Nb₂Mo₇C₆O₂N₂ (space group P6₃/mmc, No. 194) was studied in DFT-r2SCAN, where its mass density equals 8.07 g/cc, its E_hull (compound itself excluded from the hull) equals 66 meV atom⁻¹, its cohesive energy E_c equals 6.66 eV per atom and its electronic density of states at the Fermi level N(E_F) equals 0.26 per eV per atom.